compound & space group & method & average volume per atom [Å³ per atom] \\
\hline
Nb$_{4}$NiPdS$_{8}$ & #2 & GFN1-xTB (tight binding) & 16.4 \\
CdZnTe2 & Cm & PBEsol & 31.0 \\
NbW2CrN2 & P4mm & PBEsol & 11.3 \\
ScPd$_{2}$Cu & #139 & r2SCAN+SOC & 15.2 \\